Simulation summary

| Formula | Case | Theory | Remark | Result |
|---|---|---|---|---|
| a-In–Ga–Zn–O with cation ratio In:Ga:Zn = 4:1:1 | Zn atom (neighbours O at 1.93, 1.98, 2.01 and 2.08 Å; H at 1.70 Å; nearest metal In at 2.92 Å; 1.7 Å from the defect) at interstitial H (charge 0; as H on metal; nearest metals Zn at 1.7 Å, In at 2.5 Å, In at 2.7 Å, Zn at 2.9 Å and In at 3.1 Å) | HSE06 on r2SCAN geometries | a learned potential made the glass; the structure isn't a minimum in HSE06; this form is never the stable one in HSE06 | net s spin on the atom (in its PAW sphere) -0.011 electrons; net p spin on the atom (in its PAW sphere) 0.002 electrons; net d spin on the atom (in its PAW sphere) 0.063 electrons |
| W in place of one Ti atom 4.2 Å below the TiN(100) surface | - | RPBE on rescaled rev-vdW-DF2 geometries | the same calculation in rev-vdW-DF2 missed its lab check on pure metals | substitution energy (W taken from solid W, Ti returned to solid Ti) 3.49 eV |
| gaseous SiFCl | name: chlorofluorosilylene | ωB97X-D3(BJ) | - | zero-point energy 0.103 eV |
| gas-phase dissociative electron attachment e⁻ + GeMe3(vinyl) → GeMe3 + C2H3⁻ | - | B2GP-PLYP-D3(BJ)//ωB97X-D3(BJ) | not checked against measurements | thermochemical threshold energy at 0 K 3.20 eV |
| oxygen interstitial defect in a-In-Ga-O, In/Ga = 1/2 | site with a peroxide configuration at q = 0, O–Ga and O–In bonds of 1.95 and 2.36 Å on one O and 1.91 and 2.17 Å on the other, respectively, EF at the CBM, referenced to ½O2 | DD-PBE0 | a learned potential made the glass; not checked against measurements, and a related check on crystals missed; one site in one model; includes a lasting rearrangement of the glass | formation energy (charge -2) -2.26 eV |
| an extra Ge atom in amorphous SiO2 | Fermi level at mid-gap | DFT-r2SCAN | not checked against measurements; a learned potential made the glass; no lower charge was tried | most stable charge state 0.00 e |
| clean (0001) facet of α-Al2O3 | reaction Al* + 3 Hacac(g) → Al vacancy holding 3 H + Al(acac)3(g) at a top Al atom (originally bonded to 3 O), lateral cell area of 1.37 nm² | HSE06-D3(BJ)//r2SCAN+rVV10 | r2SCAN+rVV10 missed its lab check on which materials etch | overall reaction energy per atom removed -2.82 eV |
| Si(001)-(2×1):H surface (termination intact outside the sites involved) | band of the antisymmetric Si-H stretch of SiH3 bonded to Ge (4 modes per cell) at the reacting site after the step Si2H6(g) → SiH3* + SiH3* (at neighbouring atoms of two dimers in one row (bare Ge and bare Ge)), lateral cell size 2.4 nm² | DFT-PBEsol | the product may have lower forms | mean length of the stretching bonds 1.499 Å |
| the gas-phase dissociation GaMe(OMe) → Ga(OMe) + CH3 | - | B2GP-PLYP-D3(BJ)//ωB97X-D3(BJ) | not checked against measurements | bond dissociation energy at 0 K 0.86 eV |
| gas-phase dissociative electron attachment e⁻ + Ge(OMe)4 → Ge(OMe)3 + OCH3⁻ | - | r2SCAN-D4//ωB97X-D3(BJ) | not checked against measurements | thermochemical threshold energy at 0 K 2.13 eV |
| monoclinic HfO2 | Cu_i center, spin state with total moment 0 μB for defect charge +3 and 1 μB for defect charge +2 | DD-r2SCAN | - | transition level above valence band (+3/+2) 0.89 eV; transition level below conduction band (+3/+2) 5.69 eV |
| 4H-SiC (P63mc) doped with indium to 1.3×10²¹ cm⁻³ (2.78% of the carbon sites) | periodic supercell, dopant charge state q = 0, h site next to 4 Si, undoped r2SCAN cell parameters, site point group 3m, SOC not included | LAK on r2SCAN geometries | not checked against measurements; another form is close in energy, and other methods may prefer it | computed mean energy of the third-lowest minority-spin impurity band in the gap (above the valence band edge) 2.25 eV; computed bottom of the third-lowest minority-spin impurity band in the gap (above the valence band edge) 1.90 eV; computed top of the third-lowest minority-spin impurity band in the gap (above the valence band edge) 2.52 eV; filling of the third-lowest minority-spin impurity band in the gap 21 %; share on In of the third-lowest minority-spin impurity band in the gap 31 %; share on In's neighbors of the third-lowest minority-spin impurity band in the gap 27 % |
| B out-diffusion at Si-terminated CoSi2(111) | 2.0 B/nm², subsurface (≤ 2.58 Å deep) → surface, most stable site of each | r2SCAN+rVV10 + harmonic transition-state theory on rescaled rev-vdW-DF2 geometries and vibrations | not checked against measurements; the thin clean slab is slightly more stable with its upper planes slid; metastable, as a structure with a displaced host atom lies over 1 eV lower | log10 of the rate constant in s⁻¹ (200 °C) 8.3; log10 of the rate constant in s⁻¹ (300 °C) 9.1; log10 of the rate constant in s⁻¹ (400 °C) 9.7 |
| hydroxylated (0001) surface of hexagonal La2O3 with 10.0 OH groups per nm² | butanethiol adsorbed, surface cell area 1.20 nm², p = 10 Pa | transition-state theory on rev-vdW-DF2//r2SCAN+rVV10 | not checked against measurements; includes a rearrangement of the surface; the slab has a lower form; the surface has many forms, and lower ones may exist | log10 of the equilibrium fractional coverage by the intact molecule, ignoring reactions (250 °C) -7.4 |
| wurtzite AlN with Ca on 16.7% of the cation sites and Hf on 16.7% of the cation sites | (0001) film at -3% biaxial strain, one quasi-random Al32Ca8Hf8N48 cell, single domain | DFT (LDA) | the same calculation in r2SCAN+rVV10 missed its lab check | piezoelectric constant d33,f of a clamped film (along its normal) 4.21 pm/V |
| amorphous Si3N4 with surface densities of 4.3 NH2 and 4.3 NH per nm² | reaction [C5H7O2]* + Ru(tmm)(CO)3 → [C5H7O2]Ru(tmm)(CO)2* + CO (Ru(tmm)(CO)3 = tricarbonyl(trimethylenemethane)ruthenium) at a full inhibitor layer of acetylacetone (enol) (bound by Hacac + NH2* → C5H7O2* + NH3; 3.4 per nm²), surface cell area 1.16 nm², p = 10 Pa | transition-state theory on ωB97M-V//r2SCAN+rVV10 | not checked against measurements; its edge-sharing tetrahedra may be unusually reactive; one patch of a glass that a learned potential made; the slab has a lower form; with estimated vibrations | Arrhenius activation energy of desorption of the gaseous product (250 °C) 0.13 eV; log10 of the rate constant of desorption of the gaseous product in s⁻¹ (250 °C) 12.3 |